Compound & Space group & Theory & Remark & Mean distance between the Ge site and its first-shell neighbors [angstrom] \\
\hline
zinc germanium nitride & P3m1, #156 & DFT-PBEsol & doubtful & 1.796 \\
Ge6TeS2Se3 & Cm, #8 & DFT-PBE & - & 2.892 \\
germanium dioxide & C2/m, #12 & DFT-PBE & - & 1.891 \\
cadmium germanium nitride & R3m, #160 & DFT-PBEsol & doubtful & 1.756 \\